DD-RSH-CAM run on Al2SbAs (space group P-4m2, no. 115), bismuth substituting for arsenic (BiAs), chemically ordered alloy finished: nearest-neighbor Bi-Al distance (charge state 0) = 2.69 Å, off-center distance of the Bi dopant, charge state 0 = 0.00 Å